Within r²SCAN, the (10-10) surface of SnZn3Y4 (R-3m) (7.3 Å thick layer) is found to have a surface energy of 1.20 J/m².
Within HSE, the (101) surface of La2Ni2Ag (P4/mbm) (10.1 Å film) (remark: doubtful: it includes the strain energy of another functional's geometry) is found to have a surface energy of 1.07 J/m².
Within vdW-DF-C09, tantalum replacing ruthenium in RuCoSr3O6 (R-3c) (site fraction 1/4) is found to have a net spin moment of the cell of 17 μB and a largest spin moment on one atom of 2.529 μB.
Within r²SCAN, the neutral hydrogen interstitial in Al2Ga2PAs3 (Pmm2) (relative to the pure elements, supercell of 32 atoms) is found to have a formation energy of 2.04 eV.
The (1 0 0) surface of RuHf2Si2 (P4/mbm) (15.6 Å thick layer) was studied in TM, where its density of states within about 0.2 eV of the Fermi level equals 0.523 states/eV per atom.
rock-salt MgSe (Fm-3m) was studied in vdW-DF-cx, where its Poisson's ratio (Hill average) equals 0.208, its longitudinal speed of sound in a polycrystal equals 5.427 km/s, its transverse speed of sound in a polycrystal equals 3.294 km/s and its elastic Debye temperature equals 393.1 K.
Within HSE, a neutral zinc-on-nickel antisite (11-fold site) in Zn7Ni5Zr (C2) (relative to the pure elements, supercell of 26 atoms) (remark: doubtful: it includes the strain energy of another functional's geometry) is found to have a formation energy of 0.29 eV.
A neutral zinc-on-aluminum antisite (site 2 of 2) in SnAl2ZnO6 (R3) (40-atom supercell) was studied in r²SCAN, where its net spin moment of the cell equals 1 μB and its largest spin moment on one atom equals 0.105 μB.
Within WC, MgPd14Sb (P4/mmm) is found to have a density of states within about 0.4 eV of the Fermi level of 1.170 states/eV per atom.
Within DFT-LDA, cadmium replacing magnesium in Y3MgO (R-3m) (site fraction 1/7) is found to have a density of states within about 0.4 eV of the Fermi level of 0.718 states/eV per atom.
Within HSE, the (1 1 0) surface of AlInScY (F-43m) (12.5 Å thick layer) is found to have a computed band gap of 0.00 eV.
Within SevenNet-l3i5 (machine-learned potential), Li substituting for Fe in B2 CoFe (Pm-3m) (1 in 16) is found to have a substitution energy of 0.24 eV.
Tantalum replacing scandium in thortveitite-type Sc2Si2O7 (site fraction 1/6) was studied in r²SCAN, where its lattice constant a equals 6.535 Å, its lattice constant b equals 8.560 Å, its lattice constant c equals 4.662 Å, its mean distance from the doped site to its 6 nearest neighbours equals 2.145 Å and its change in volume per atom equals 0.587 %.
Within DD-PBE0, a neutral missing oxygen atom (site 2 of 7) in Ti6Na2O13 (C2/m) (42-atom supercell) is found to have a computed widest gap near the Fermi level of 3.139 eV, a net spin moment of the cell of 2 μB and a largest spin moment on one atom of 0.439 μB. Experiment gives undoped Ti6Na2O13 (C2/m) a band gap of 3.5 eV (powder).
Within GGA-PBEsol, the (0 1 0) surface of TiTa4C5 (Immm) (6.6 Å thick layer) is found to have a work function of 3.56 eV.
A freestanding sheet of SnTiS3Se was studied in HSE, where its computed widest gap near the Fermi level equals 1.216 eV and its computed gap between filled and empty levels equals 1.216 eV.
La2TeS2 (Fddd) was studied in HSE, where its formation energy equals -2.18 eV per atom.
Within HSE, P substituting for O (site 2 of 4) in SrBi2O4 (C2/m) (1 in 16) (remark: doubtful: it includes the strain energy of another functional's geometry) is found to have a substitution energy of 4.26 eV.
Within GGA-PBEsol, a neutral missing molybdenum atom in CrMo2WN4 (P-6m2) (32-atom supercell) is found to have a density of states within about 0.4 eV of the Fermi level of 0.508 states/eV per atom.
Gallium replacing indium in InCuAgMg (F-43m) (site fraction 1/8) was studied in HSE, where its density of states within about 0.4 eV of the Fermi level equals 0.179 states/eV per atom.
V16AlIn (C2/m) was studied in PET-MAD-S 1.6 (machine-learned potential), where its formation energy equals -0.03 eV per atom.
Within GGA-PBEsol, potassium replacing hafnium in HfSiO4 (I4_1/amd) (site fraction 1/8) is found to have a lattice constant a of 6.662 Å, a lattice constant c of 6.029 Å, a mean distance from the doped site to its 8 nearest neighbours of 2.458 Å and a change in volume per atom of 3.540 %.
Within SevenNet-l3i5 (machine-learned potential), the (0 1 0) surface of Sn2In3Mg (Cmmm) (21.4 Å thick layer) is found to have a surface energy of 0.30 J/m².
Lu2Y3LaN6 (C2) was studied in HSE, where its computed band gap equals 1.05 eV.